First-principles data

| compound | space group | theory | atomic volume [Å^3/atom] |
|---|---|---|---|
| monoclinic AuRhTi | C2/c | HISS | 15 |